Computed values

- Al5InWO12 [P1], +0.5% biaxial strain in the (001) plane: PBE electron effective mass m* 3.01 m_0
- TlRbPb2I6 [P4/mmm, #123]: PBE electron effective mass m* 0.15 m_0
- BaMgTe2O7 [Ama2], +1.5% uniaxial strain along [100]: r2SCAN electron effective mass m* 1.03 m_0
- KLaHfTiO6 [F-43m, #216]: PBEsol electron effective mass m* 0.60 m_0